crystal	symmetry	theory	result
RuAsPo	P2$_1$/c, monoclinic	r2SCAN meta-GGA	mean atoms-in-molecules (AIM) charge on Ru -0.07 e; mean atoms-in-molecules (AIM) charge on As -0.09 e; mean atoms-in-molecules (AIM) charge on Po 0.16 e
Cu$_4$Au$_3$Ge	P4/mmm, tetragonal	r2SCAN meta-GGA	mean atoms-in-molecules (AIM) charge on Cu 0.29 e; mean atoms-in-molecules (AIM) charge on Au -0.42 e; mean atoms-in-molecules (AIM) charge on Ge 0.11 e
Hf$_4$PtAg	P4/mmm, tetragonal	r2SCAN meta-GGA	mean atoms-in-molecules (AIM) charge on Pt -1.84 e; mean atoms-in-molecules (AIM) charge on Ag -1.18 e
Ti$_4$SiN$_3$	P6$_3$/mmc, hexagonal	r2SCAN meta-GGA	mean atoms-in-molecules (AIM) charge on Ti 1.66 e; mean atoms-in-molecules (AIM) charge on Si -1.13 e; mean atoms-in-molecules (AIM) charge on N -1.84 e
Al$_4$Si	I4/m, tetragonal	r2SCAN meta-GGA	mean atoms-in-molecules (AIM) charge on Al 0.40 e; mean atoms-in-molecules (AIM) charge on Si -1.61 e
Fe$_4$OF$_6$	C2/c, monoclinic	r2SCAN+U	mean atoms-in-molecules (AIM) charge on Fe 1.56 e; mean atoms-in-molecules (AIM) charge on O -1.36 e; mean atoms-in-molecules (AIM) charge on F -0.82 e
LaNi$_5$Si$_2$	Immm, orthorhombic	r2SCAN meta-GGA	mean atoms-in-molecules (AIM) charge on La 1.48 e; mean atoms-in-molecules (AIM) charge on Ni -0.38 e; mean atoms-in-molecules (AIM) charge on Si 0.20 e
Ca2MgBi2	Ibam	r2SCAN+rVV10	mean atoms-in-molecules (AIM) charge on Ca 1.41 e; mean atoms-in-molecules (AIM) charge on Mg 1.49 e; mean atoms-in-molecules (AIM) charge on Bi -2.15 e
NiAsSe	P2$_1$/c, monoclinic	r2SCAN meta-GGA	mean atoms-in-molecules (AIM) charge on Ni 0.28 e; mean atoms-in-molecules (AIM) charge on As 0.10 e; mean atoms-in-molecules (AIM) charge on Se -0.38 e
La$_2$Y	Immm, orthorhombic	r2SCAN meta-GGA	mean atoms-in-molecules (AIM) charge on La -0.11 e; mean atoms-in-molecules (AIM) charge on Y 0.22 e
HfTi$_4$Bi	C2/m, monoclinic	r2SCAN meta-GGA	mean atoms-in-molecules (AIM) charge on Hf 0.17 e; mean atoms-in-molecules (AIM) charge on Ti 0.30 e; mean atoms-in-molecules (AIM) charge on Bi -1.39 e
AgScP$_2$S$_6$	P$\bar{3}$1c, trigonal	r2SCAN+rVV10	mean atoms-in-molecules (AIM) charge on Ag 0.46 e; mean atoms-in-molecules (AIM) charge on Sc 1.86 e; mean atoms-in-molecules (AIM) charge on P 1.32 e; mean atoms-in-molecules (AIM) charge on S -0.83 e
GdCu$_4$In	F$\bar{4}$3m, cubic	r2SCAN meta-GGA	mean atoms-in-molecules (AIM) charge on Gd 1.46 e; mean atoms-in-molecules (AIM) charge on Cu -0.34 e; mean atoms-in-molecules (AIM) charge on In -0.11 e
TaTe$_5$	Cmcm, orthorhombic	r2SCAN+rVV10	mean atoms-in-molecules (AIM) charge on Ta 1.38 e; mean atoms-in-molecules (AIM) charge on Te -0.28 e
HfZrO$_4$	P4/nbm, tetragonal	r2SCAN meta-GGA	mean atoms-in-molecules (AIM) charge on Hf 2.77 e; mean atoms-in-molecules (AIM) charge on Zr 2.69 e; mean atoms-in-molecules (AIM) charge on O -1.36 e
Na$_3$Cu$_2$IrO$_6$	C2/m, monoclinic	r2SCAN+U	mean atoms-in-molecules (AIM) charge on Na 0.87 e; mean atoms-in-molecules (AIM) charge on Cu 1.17 e; mean atoms-in-molecules (AIM) charge on Ir 1.97 e; mean atoms-in-molecules (AIM) charge on O -1.15 e
CdMnH2F8	C2/m	r2SCAN+U+rVV10	mean atoms-in-molecules (AIM) charge on Cd 1.55 e; mean atoms-in-molecules (AIM) charge on Mn 2.27 e; mean atoms-in-molecules (AIM) charge on H 0.76 e; mean atoms-in-molecules (AIM) charge on F -0.67 e
Ta$_2$WRh	P4/mmm, tetragonal	r2SCAN meta-GGA	mean atoms-in-molecules (AIM) charge on Ta 0.99 e; mean atoms-in-molecules (AIM) charge on W -0.72 e; mean atoms-in-molecules (AIM) charge on Rh -1.27 e
AgV4S8	C2/m	r2SCAN meta-GGA	mean atoms-in-molecules (AIM) charge on Ag 0.56 e; mean atoms-in-molecules (AIM) charge on V 1.56 e; mean atoms-in-molecules (AIM) charge on S -0.85 e
Mg2Zr3Pd3	P63/mcm	r2SCAN meta-GGA	mean atoms-in-molecules (AIM) charge on Mg 1.53 e; mean atoms-in-molecules (AIM) charge on Zr 1.32 e; mean atoms-in-molecules (AIM) charge on Pd -2.34 e
triclinic CsSrFe₂Br₈	P1̄	r2SCAN+U+rVV10	mean atoms-in-molecules (AIM) charge on Cs 0.88 e; mean atoms-in-molecules (AIM) charge on Sr 1.61 e; mean atoms-in-molecules (AIM) charge on Fe 1.32 e; mean atoms-in-molecules (AIM) charge on Br -0.64 e
TiPt$_7$Ge$_2$	I4/mmm, tetragonal	r2SCAN meta-GGA	mean atoms-in-molecules (AIM) charge on Ti 1.73 e; mean atoms-in-molecules (AIM) charge on Pt -0.48 e; mean atoms-in-molecules (AIM) charge on Ge 0.81 e
Ti$_3$Ir$_2$Au	P4/mmm, tetragonal	r2SCAN meta-GGA	mean atoms-in-molecules (AIM) charge on Ti 1.46 e; mean atoms-in-molecules (AIM) charge on Ir -1.58 e; mean atoms-in-molecules (AIM) charge on Au -1.22 e
double perovskite Sr$_2$CuOsO$_6$	-	r2SCAN+U	mean atoms-in-molecules (AIM) charge on Sr 1.64 e; mean atoms-in-molecules (AIM) charge on Cu 1.25 e; mean atoms-in-molecules (AIM) charge on Os 2.52 e; mean atoms-in-molecules (AIM) charge on O -1.17 e
FeAs2	Pnnm	r2SCAN meta-GGA	mean atoms-in-molecules (AIM) charge on Fe 0.30 e; mean atoms-in-molecules (AIM) charge on As -0.15 e
Na$_3$La$_3$PaS$_8$	R$\bar{3}$m, rhombohedral	r2SCAN+rVV10	mean atoms-in-molecules (AIM) charge on Na 0.87 e; mean atoms-in-molecules (AIM) charge on La 1.92 e; mean atoms-in-molecules (AIM) charge on Pa 2.23 e; mean atoms-in-molecules (AIM) charge on S -1.32 e
PuAsOSe$_2$	Pccm, orthorhombic	r2SCAN meta-GGA	mean atoms-in-molecules (AIM) charge on Pu 2.09 e; mean atoms-in-molecules (AIM) charge on As 0.53 e; mean atoms-in-molecules (AIM) charge on O -1.29 e; mean atoms-in-molecules (AIM) charge on Se -0.66 e
C$_{14}$H$_9$ClN$_4$O$_2$	P2$_1$, monoclinic	r2SCAN+rVV10	mean atoms-in-molecules (AIM) charge on C 0.11 e; mean atoms-in-molecules (AIM) charge on H 0.10 e; mean atoms-in-molecules (AIM) charge on O -0.48 e; mean atoms-in-molecules (AIM) charge on N -0.31 e; mean atoms-in-molecules (AIM) charge on Cl -0.24 e
BaAg$_2$Bi$_2$O$_6$	C2/m, monoclinic	r2SCAN meta-GGA	mean atoms-in-molecules (AIM) charge on Ag 0.53 e; mean atoms-in-molecules (AIM) charge on Ba 1.61 e; mean atoms-in-molecules (AIM) charge on Bi 2.14 e; mean atoms-in-molecules (AIM) charge on O -1.16 e
AuCOCl	Cmcm	r2SCAN+rVV10	mean atoms-in-molecules (AIM) charge on Au 0.39 e; mean atoms-in-molecules (AIM) charge on C 1.22 e; mean atoms-in-molecules (AIM) charge on O -1.13 e; mean atoms-in-molecules (AIM) charge on Cl -0.48 e
Ba$_3$Zr$_2$MoO$_9$	C2/m, monoclinic	r2SCAN+U	mean atoms-in-molecules (AIM) charge on Ba 1.58 e; mean atoms-in-molecules (AIM) charge on Zr 2.62 e; mean atoms-in-molecules (AIM) charge on Mo 2.36 e; mean atoms-in-molecules (AIM) charge on O -1.37 e
LiBi	P4/mmm	r2SCAN meta-GGA	mean atoms-in-molecules (AIM) charge on Li 0.88 e; mean atoms-in-molecules (AIM) charge on Bi -0.88 e